DFT results

Formula, Symmetry, Functional, Remark, Mixing energy relative to Mg2PbMnO6 and Zn2PbMnO6 in the R3 structure [meV per atom]
MgZnPbMnO6, "R3, No. 146", HSE06, doubtful: it includes the strain energy of another functional's geometry, 7.181